When trigonal Ti2VCN2 (No. 156) is calculated with r²SCAN+rVV10, the volume is 9.3 A^3/atom.